Calculated properties

Crystal  Symmetry  Method  Result
CsCuScCl₅  C2/c  r2SCAN+rVV10  m*$_{h}$,b 4.6 m_e; hole effective mass at 10° from the a axis 7.2 m_e; valence-band hole effective mass at an angle of 10° to the reciprocal axis c* 18 m_e
Sn$_{2}$PbBaSe$_{4}$  P2/m, monoclinic  r2SCAN+rVV10  hole effective mass along a direction 4° from [10$\bar{1}$] 0.14 m_e; hole mass m$_{h}$ (⊥ to that direction) 0.13 m_e
C$_{17}$H$_{11}$LaO$_{11}$  P$\bar{1}$, triclinic  r2SCAN+rVV10  valence-band hole effective mass at an angle of 18° to the reciprocal axis c* 6.8 m_e; effective mass of holes at 15° to the b-axis 28 m_e; hole effective mass at 10° from the normal to the bc plane 36 m_e
OsCl3F  Pmma  r2SCAN+rVV10  m*$_{h}$,b 1.7 m_e; hole effective mass along the a axis 4.1 m_e; c-axis hole mass m$_{h}$,c 6.5 m_e
SrGeS$_{3}$  C2/m, monoclinic  r2SCAN+rVV10  hole effective mass at 19° from the normal to the bc plane 0.83 m_e; hole band mass in a direction inclined at 19° to [001] 1.2 m_e; m*$_{h}$,b 1.3 m_e
Ag$_{2}$PdS$_{2}$O$_{8}$  P$\bar{1}$, triclinic  r²SCAN  hole band mass in a direction inclined at 4° to [001] 2.3 m_e; hole effective mass along a direction 6° from [1$\bar{1}$0] 6.1 m_e; hole effective mass along a direction 17° from [110] 12 m_e
C10H8CdN2O4S  P-421m  r2SCAN+rVV10  effective hole mass parallel to the ab plane 1.4 m_e
Zn3I2Cl4  P-4m2  r2SCAN+rVV10  effective hole mass parallel to the ab plane 0.60 m_e
Ti$_{3}$Li$_{4}$S$_{8}$  R$\bar{3}$m, rhombohedral  r²SCAN  effective hole mass parallel to the ab plane 0.32 m_e; c-axis hole mass m$_{h}$,c 10 m_e
C$_{6}$H$_{11}$N$_{3}$  C2/c, monoclinic  r2SCAN+rVV10  hole effective mass along a direction 5° from [101] 7.4 m_e; m*$_{h}$,b 14 m_e; hole band mass in a direction inclined at 23° to [001] 19 m_e
C$_{7}$H$_{12}$AlBCl$_{6}$N$_{2}$  P2$_{1}$, monoclinic  r2SCAN+rVV10  hole effective mass at 2° from the a axis 25 m_e
Ca$_{3}$Ge$_{2}$P$_{4}$  P2$_{1}$/c, monoclinic  r²SCAN  m*$_{h}$,b 0.55 m_e; hole effective mass along a direction 14° from [101] 0.58 m_e; hole effective mass along a direction 14° from [10$\bar{1}$] 1.1 m_e
Tl2Pt5S6  P21/c  r²SCAN  hole effective mass at 16° from the a axis 0.84 m_e; m*$_{h}$,b 1.7 m_e; valence-band hole effective mass at an angle of 16° to the reciprocal axis c* 2.4 m_e
CdBaOSe  P6$_{3}$mc, hexagonal  r2SCAN+rVV10  effective hole mass parallel to the ab plane 0.92 m_e; c-axis hole mass m$_{h}$,c 2.4 m_e
MnH2F6  C2/c  r2SCAN+U+rVV10  m*$_{h}$,b 11 m_e; hole effective mass along the a axis 11 m_e; hole effective mass perpendicular to the ab plane 17 m_e
Li₂MnSnS₄  Pc  r²SCAN  hole band mass in a direction inclined at 18° to [001] 3.2 m_e; hole effective mass at 18° from the normal to the bc plane 6.3 m_e; m*$_{h}$,b 7.0 m_e
ULa$_{2}$Se$_{5}$  Pnma, orthorhombic  r2SCAN+rVV10  m*$_{h}$,b 0.85 m_e; c-axis hole mass m$_{h}$,c 4.1 m_e
lithium molybdate(IV)  C2/m, monoclinic  r2SCAN+U  hole effective mass along the a axis 2.0 m_e; m*$_{h}$,b 8.8 m_e; hole effective mass perpendicular to the ab plane 44 m_e
Hg$_{3}$Rb$_{2}$Te$_{2}$  C2/m, monoclinic  r2SCAN+rVV10  hole effective mass at 5° from the a axis 0.62 m_e; m*$_{h}$,b 2.3 m_e; valence-band hole effective mass at an angle of 5° to the reciprocal axis c* 6.8 m_e
ZnSr$_{2}$F$_{6}$  Cmce, orthorhombic  r²SCAN  c-axis hole mass m$_{h}$,c 4.0 m_e; hole effective mass along the a axis 4.5 m_e
CaLiP  Pnma, orthorhombic  r²SCAN  hole effective mass along the a axis 0.30 m_e; c-axis hole mass m$_{h}$,c 0.76 m_e; m*$_{h}$,b 0.84 m_e
C$_{30}$H$_{38}$S$_{12}$  P$\bar{1}$, triclinic  r2SCAN+rVV10  hole effective mass at 2° from the a axis 3.2 m_e; effective mass of holes at 4° to the b-axis 15 m_e
BaGeSe$_{3}$  P2$_{1}$/c, monoclinic  r2SCAN+rVV10  m*$_{h}$,b 0.55 m_e; hole band mass in a direction inclined at 4° to [001] 1.4 m_e; hole effective mass at 4° from the normal to the bc plane 6.3 m_e
potassium hexafluoroiodate(V)  R$\bar{3}$, rhombohedral  r²SCAN  effective hole mass parallel to the ab plane 9.9 m_e; c-axis hole mass m$_{h}$,c 4.0 m_e